formula, symmetry, functional, remark, result
rhombohedral As1 K2 Li1, R3m, LDA, -, hole mass (harmonic mean over directions) 0.359 m_e
orthorhombic ordered Ga0.5Al0.5P0.25Sb0.75, Fmm2, MS1, -, hole mass (harmonic mean over directions) 0.169 m_e
triclinic ordered CuIn0.5Al0.5SSe, P1, TM, -, hole mass (harmonic mean over directions) 0.472 m_e
rhombohedral Al3 Bi3 Cs1 H3 K2, R3, PBEsol, -, hole mass (harmonic mean over directions) 0.104 m_e; shear modulus (Hill average) 14.75 GPa; Young's modulus (Hill average) 36.67 GPa; highest zone-centre vibration of the computed cell 1546 cm⁻¹; energy of mixing from CsAlBiH and KAlBiH in the P3m1 structure 2.721 meV/atom; Poisson's ratio (Hill average) 0.243
tetragonal Ca1 F4 Hg1, P4/mmm, r2SCAN, doubtful, hole mass (harmonic mean over directions) 4.846 m_e
tetragonal Ag2 Be1 Br4, I-42m, GFN1-xTB (tight binding), -, hole mass (harmonic mean over directions) 1.646 m_e; shear modulus (Hill average) 4.16 GPa; Young's modulus (Hill average) 11.57 GPa; elastic constant C11 19.10 GPa; elastic constant C12 14.57 GPa
tetragonal As1 Cu1 O4, I-4, mTASK, -, hole mass (harmonic mean over directions) 2.513 m_e
trigonal ordered Rb0.5K1.5NaSb, P3m1, r2SCAN+SOC, -, hole mass (harmonic mean over directions) 0.705 m_e
LaScTa2O8, C2, SG4, doubtful, hole mass (harmonic mean over directions) 2.456 m_e
monoclinic ordered SiSe0.5S1.5, P2_1, SCAN+rVV10, -, hole mass (harmonic mean over directions) 1.832 m_e; energy of mixing from SiS2 and SiSe2 in the P21/c structure 6.172 meV/atom
Ba4BiCl5, Immm, r2SCAN, -, hole mass (harmonic mean over directions) 0.604 m_e
monoclinic Cl2 Hg1 I2 Pb2, Cm, vdW-DF2, -, hole mass (harmonic mean over directions) 0.558 m_e